Calculated properties

PET-OMat-S (machine-learned potential) gives In3GaO6 (R3) an average volume per atom of 12 Å3/atom. MACE-MPA-0 (machine-learned potential) predicts that NiCoW8Si2 (P422) (-3% biaxial strain in the (001) plane) has an elastic strain energy of 44.14 meV atom⁻¹ and a direction-averaged in-plane stress σ_ip (positive for tension) of -17.32 GPa.